Calculated properties

DFT-r2SCAN predicts that rhombohedral KNbO3 (R3m) has a maximum energy harvesting figure of merit of 136 GPa.
DFT-r2SCAN predicts that HgBeSe2 (P-4m2) has a maximum energy harvesting figure of merit of 1.1 GPa.
DFT-r2SCAN gives In1 N3 O9 (Cc) a maximum energy harvesting figure of merit of 1.0 GPa.
r²SCAN+rVV10 and r²SCAN predicts that F1 Se2 (P1) has a maximum energy harvesting figure of merit of 1.7 GPa.
r²SCAN+rVV10 and r²SCAN gives CdC2H3PO3·H2O (Pmn21) a maximum energy harvesting figure of merit of 6.1 GPa.
DFT-r2SCAN predicts that CuScAs2O7 (C2) has a maximum energy harvesting figure of merit of 23.3 GPa.
DFT-r2SCAN predicts that NdP3O9 (C2221) has a maximum energy harvesting figure of merit of 0.27 GPa.
r²SCAN+rVV10 and r²SCAN predicts that C8H4O4Sn (C2) has a maximum energy harvesting figure of merit of 0.87 GPa.
DFT-r2SCAN predicts that C1 Cs3 O8 V1 (Cm) has a maximum energy harvesting figure of merit of 0.81 GPa.
r²SCAN and PBEsol+U predicts that As3 H4 Mn1 N1 S6 (R3) has a maximum energy harvesting figure of merit of 0.54 GPa.
r²SCAN+rVV10 and r²SCAN gives Se4 Tl3 V1 (I-43m) a maximum energy harvesting figure of merit of 4.8 GPa.
DFT-r2SCAN gives O6 Pb2 Ti1 Zr1 (Cm) a maximum energy harvesting figure of merit of 85.0 GPa.
r²SCAN+rVV10 and r²SCAN predicts that BaAu2GeSe3S (P1) has a maximum energy harvesting figure of merit of 0.97 GPa.
DFT-r2SCAN predicts that O2 Te1 (Fdd2) has a maximum energy harvesting figure of merit of 17.5 GPa.